DFT results

solid Ni(C12H28NP2Se)2 (C12H28NP2Se has SMILES CC(C)P(N=P([Se-])(C(C)C)C(C)C)C(C)C), molecular crystal, space group P21/c, 2 formula units per primitive cell by r2SCAN+rVV10//rev-vdW-DF2 (remark: the same calculation in rev-vdW-DF2 missed its lab check on differences between like compounds) -> E_sub (no ZPE or thermal corrections) 201.1 kJ/mol, molar enthalpy of sublimation at T = 298 K 198.4 kJ/mol
amorphous indium-gallium oxide (1:2 In:Ga), In atom (neighbours O at 2.08, 2.17, 2.18, 2.25, 2.27 and 2.36 Å; nearest metal Ga at 3.17 Å), defect-free, quenched sample 1 by r2SCAN ΔSCF (remark: not checked against measurements; a learned potential made the glass) -> EB(In 3d) − ⟨EB(In 3d, defect-free film)⟩ 0.30 eV
Al₂O₃ on InGaZnO₄ (both amorphous), Zn atom (bonded to 3 O at 1.89 to 2.07 Å and 1 F at 2.09 Å; bonded to the added F; 1.8 Å into the amorphous InGaZnO4 from the interface) at an O vacancy with added F (charge +1; 2.3 Å into the amorphous InGaZnO4 from the interface) in a stack by HSE06 ΔSCF (remark: atoms' shifts narrowly missed their lab check; one small model of the interface) -> ΔBE(Zn 2p) vs. the interior mean of defect-free amorphous InGaZnO₄ 0.92 eV
wurtzite BeO (P6₃mc, #186), Ti_{Be} defect by HSE06 -> closest titanium–oxygen distance, charge state +2 1.79 Å, Ti displacement from the ideal lattice site, charge state +2 0.13 Å, closest titanium–oxygen distance, charge state +1 1.83 Å, Ti displacement from the ideal lattice site, charge state +1 0.22 Å, closest titanium–oxygen distance, charge state 0 1.95 Å, Ti displacement from the ideal lattice site, charge state 0 0.20 Å
amorphous InGaZnO4 of low density (5.24 g/cm³), O atom (neighbours Zn at 2.05 Å (which has 4 O), Zn at 2.07 Å (3 O), In at 2.11 Å (5 O), In at 2.18 Å (6 O); 2.71 Å from the defect) at an O vacancy holding two H (charge +1; as two H on metals; the missing O was bonded to 2 Ga and 2 Zn; nearest metals Ga at 1.8 Å, Zn at 2.1 Å, Ga at 2.7 Å, Zn at 3.0 Å and Zn at 3.6 Å) by r²SCAN (remark: a learned potential made the glass; the structure isn't a minimum in HSE06; this form is never the stable one in HSE06) -> isotropic hyperfine interaction constant of the ¹⁷O nucleus -14.9 MHz, ¹⁷O HFC tensor principal value of least magnitude -3.1 MHz, intermediate-magnitude principal value of the ¹⁷O hyperfine tensor -3.3 MHz, largest-magnitude principal component of the oxygen-17 hyperfine interaction -38.4 MHz
SiF₄/Co(0001), clean surface, coverage 1.19 per nm², intact by r2SCAN+rVV10 in VASP (remark: this method missed its lab check) -> adsorption energy (negative if bound) -0.32 eV
Ga₄NiLu (Cmcm, #63), r2SCAN structure, axes a < c < b by PBEsol -> Sharvin conductance per unit area through the (111) plane 0.536 ×10¹⁵ S/m²
Al(C₂H₅)Cl(ads) → AlCl(ads) + C₂H₅(ads) on mixed-terminated (Al/Co) CoAl(110) by rev-vdW-DF2 -> aluminum-carbon distance in the activated complex (bond being broken) 2.39 Å, TS imaginary mode frequency with a frozen slab (absolute value) 71 cm⁻¹, net Bader charge of the adsorbate at the transition state 0.47 e, ZPVE correction to the forward barrier height -0.02 eV
clean Cu(111), band of the skeletal bend at CH bonded to two C (mixed with the skeletal bend at C bonded to two C and N; the 3rd highest in wavenumber of 5 such; one mode per cell) at the reacting site after the step aniline → NHPh* + H* (aniline dissociates at a bond to H), 0.9 nm² cell by PBEsol (remark: not checked against measurements; the product may have lower forms) -> per-cell infrared absorption intensity for light polarized normal to the surface 6.2 km/mol
clean W(110), ordered monolayer of the phosphonic acid C12H24F3O3P (R-PO(OH)2 → RPO3H* + ½ H2, R = 12,12,12-trifluorododecyl) by BEEF-vdW on rev-vdW-DF2 geometries (remark: not checked against measurements; a small difference, which magnifies errors) -> ΔE per added molecule (3.54 → 4.04 molecules/nm², ΔE < 0 favorable) -2.5 eV, ΔE per added molecule (4.04 → 4.72 molecules/nm², ΔE < 0 favorable) -3.3 eV
the gas-phase dissociative electron attachment e⁻ + CF3CF=CH2 → CF3CFCH⁻ + H, parent molecule: 2,3,3,3-tetrafluoropropene by CCSD(T)//ωB97X-D3(BJ) (remark: not checked against measurements) -> 0 K thermochemical threshold energy 2.65 eV
NiSi (Pnma, #62), vacancy-assisted W migration, on Ni's site, paired with a vacancy of Ni, axes b < a < c by optB86b-vdW on r2SCAN geometries (remark: not checked against measurements; activation energies built on it missed their lab check) -> activation energy for migration in the [010] direction 2.05 eV, upper bound on the migration barrier for three-dimensional diffusion 2.46 eV, peak energy of the highest impurity–vacancy exchange step, measured from the most strongly bound impurity–vacancy pair 2.05 eV
GaN, Tiᵢ defect, charge +2, spin 1, about C3v symmetry, nucleus: Ti with 6 N at 2.12 to 2.34 Å and 6 Ga at 2.34 to 2.65 Å, part of the defect and with the most spin by PBEsol on HSE06 geometries -> Voronoi atomic spin population ρ 1.299 electrons
single Ru adatom on freestanding graphene with a four-atom hole (one C and its three neighbours) passivated by one H per rim atom (6 rim atoms) by r2SCAN+rVV10 (remark: this method missed its lab check; a lower state that displaces an atom of the sheet isn't counted) -> binding energy at the global-minimum site with respect to the free atom, positive if bound 2.76 eV, ΔE at the most stable site vs. bulk Ru 3.91 eV, energy relative to an adatom on the pristine sheet at its deepest site -1.32 eV
Ti₂N (P4₂/mnm, #136), Hᵢ migration, no tunneling, in the fastest direction, along [001], under 1 bar of H2, as if the solution stayed dilute and no compound formed by PBEsol + harmonic transition-state theory on rescaled r2SCAN geometries and vibrations (remark: not checked against measurements; rough, as the barrier is comparable to kT; beyond the dilute limit, so only a formal value) -> log10 permeability in atoms/(m·s) at 100 °C 26.8, log10 permeability in atoms/(m·s) at 400 °C 23.4, log10 permeability in atoms/(m·s) at 800 °C 21.8
the reaction NH3* + Cl* → NH2* + HCl* on Mo/Si-terminated tetragonal MoSi2(110) by optB88-vdW//rev-vdW-DF2 (remark: not checked against measurements) -> reaction energy relative to isolated adsorbed species, without coadsorbate interactions 1.29 eV
SiO2 on Si(001) under 1.5% biaxial tension, Si atom (bonded to 1 O at 1.66 Å and 2 Si at 2.38 Å; 1.5 Å from the defect's centre; 0.9 Å into the Si from the interface) at an O vacancy (charge 0; 0.3 Å into the Si from the interface) in a stack by HSE06 (remark: one small model of the interface) -> ground-state Si partial charge from intrinsic atomic orbitals 0.56 e
AlH₂Cl* → AlH₂* + Cl* on the Al-terminated Al₃Ta(110) surface by r2SCAN+rVV10//rev-vdW-DF2 (remark: this method puts whole depositions too far uphill) -> reaction energy relative to isolated adsorbed species, without coadsorbate interactions 0.66 eV
gaseous tBuCl, name: tert-butyl chloride by PBE0-D3(BJ)//ωB97X-D3(BJ) -> ionization energy without geometry relaxation 10.45 eV
a-SiO₂ with an OH site density of 4.1 sites/nm², reaction O-H* + RuO4 → O-RuO3(OH)* at a full inhibitor layer of 1,3-dimethylimidazol-2-ylidene (bound by IMe + H* → C5H9N2*; 0.7 per nm²), 1.45 nm² cell by r2SCAN+rVV10 (remark: one patch of a glass that a learned potential made; the slab has a lower form) -> transition-state H-O distance of the reacting pairs, shorter of the two 1.10 Å, transition-state H-O distance of the reacting pairs, longer of the two 1.35 Å, transition-state Ru–O distance (reacting atoms) 2.22 Å
β-Ga₂O₃ (C2/m, #12), (Si_{Ga}–V_{Ga}) defect complex, charge -1, spin 1/2, on the Ga site with 4 O at a mean 1.84 Å and the Ga site with 4 O at a mean 1.84 Å, about Cs symmetry by DD-PBE0 on HSE06 geometries (remark: this charge is never the stable one) -> total spin population on the Ga atoms -0.01 electrons, total spin population on the O atoms 1.02 electrons, total spin population on the Si atoms 0.00 electrons
reaction Ru(EtCp)2* + O* → Ru(EtCp)* + cyclo[C(CH2CH3)(O)CHCHCHCH]* on Ru(10-15) by harmonic transition-state theory on RPBE//rev-vdW-DF2 (remark: a much lower path may exist; only an estimate, as no saddle converged) -> base-10 logarithm of the per-site forward rate constant in s⁻¹ at 200 °C and unit coverages -2.3, base-10 logarithm of the per-site forward rate constant in s⁻¹ at 300 °C and unit coverages 0.2, base-10 logarithm of the per-site forward rate constant in s⁻¹ at 400 °C and unit coverages 2.0, base-10 logarithm of the per-site reverse rate constant in s⁻¹ at 300 °C and unit coverages -6.5
reaction cyclo[C(CH2CH3)CH2CH2CHCH]* → EtCpH* + H* on Al/Ni-terminated NiAl(110), EtCpH: 1-ethylcyclopentadiene by rev-vdW-DF2 (remark: not checked against measurements) -> reaction energy relative to isolated adsorbed species, without coadsorbate interactions 0.00 eV
Si(110) surface with its remaining dangling bonds terminated by H, reaction GeCl2(g) → GeCl2* (addition to dangling bonds; the Ge atom bridges the two sites) at two bonded surface atoms (bare Si and bare Si), 1.25 nm² cell by HSE06-D3(BJ)//r2SCAN+rVV10 (remark: r2SCAN+rVV10 missed its lab check on barriers; a barrierless path may exist; a lower path may exist) -> activation energy from the adsorbed state 0.12 eV, energy of the transition state above the separated reactants -0.94 eV, energy barrier of the reverse step 0.63 eV
gas-phase ion-pair formation e⁻ + Fe(CO)4(NCMe) → Fe(CO)3(NCMe)⁻ + CO⁺ + e⁻, NCMe: acetonitrile by B2GP-PLYP-D3(BJ)//ωB97X-D3(BJ) (remark: not checked against measurements; the double hybrid and the other functionals disagree; spin-contaminated) -> 0 K thermochemical threshold energy 16.55 eV
non-crystalline In–Ga–Zn oxide with [In]:[Ga]:[Zn] = 5:1:3, Zn atom (bonded to 4 O at 1.93 to 2.06 Å), defect-free, quenched sample 4 by r²SCAN (remark: such values missed their lab check; a learned potential made the glass) -> QCC C_Q for Zn-67 -23.7 MHz, EFG tensor asymmetry 0.48
amorphous In-Ga-Zn oxide (In:Ga:Zn = 2:2:1), O atom (bonded to 1 Ga and 2 Zn at 1.86 to 2.02 Å), defect-free, quenched sample 8 by r2SCAN with semicore states (remark: such values missed their lab check; a learned potential made the glass) -> C_Q(¹⁷O) -2.62 MHz
Hf₀.₅Zr₀.₅O₂ + 6.25 at.% Gd + 6.25 at.% Ta (cation basis), orthorhombic Pbca, antipolar, stress-free, one quasi-random Hf14Zr14Gd2Ta2O64 cell by r²SCAN (remark: not checked against measurements) -> shortest pseudocubic lattice parameter 5.043 Å, intermediate axis length of the pseudocubic unit cell 5.097 Å, largest of the three pseudocubic cell lengths 5.257 Å
gas-phase dissociative ionization e⁻ + AlH(SiMe3) → AlH⁺ + SiMe3 + 2 e⁻ by ωB97M-V//ωB97X-D3(BJ) (remark: not checked against measurements) -> 0 K thermochemical threshold energy 9.58 eV
clean Mo(110), MoCl5 adsorbed on a full inhibitor layer of 1-octanethiol (bound by OctSH → C8H17S* + ½ H2; 5.9 per nm²), less one molecule per cell,, 1.54 nm² cell by optB88-vdW//r2SCAN+rVV10 (remark: not checked against measurements; it binds more strongly between the inhibitors; the adsorbed precursor is ionized, so this holds only at about one per cell; the reference layer relaxed to a lower form) -> non-dissociative adsorption energy (negative if bound) -1.44 eV
gas-phase reaction SnMe3(OiPr) → SnHMe3 + Me2CO by transition-state theory on r2SCAN-D4//PBE0-D3(BJ) (remark: not checked against measurements) -> log10 of the first-order rate coefficient at the high-pressure limit, in s⁻¹, at 200 °C -7.2, log10 of the first-order rate coefficient at the high-pressure limit, in s⁻¹, at 300 °C -3.7, log10 of the first-order rate coefficient at the high-pressure limit, in s⁻¹, at 400 °C -1.2
reaction AlH2(N(CH3)3)* → AlH2* + N(CH3)3* on Al-terminated θ-CuAl2(001) by harmonic transition-state theory on r2SCAN+rVV10//rev-vdW-DF2 (remark: the same calculation in rev-vdW-DF2 missed its lab check on barriers) -> log10 of the forward rate constant in s⁻¹ at 200 °C 4.7, log10 of the forward rate constant in s⁻¹ at 300 °C 6.3, log10 of the forward rate constant in s⁻¹ at 400 °C 7.4, base-10 logarithm of the per-site reverse rate constant in s⁻¹ at 300 °C and unit coverages 7.4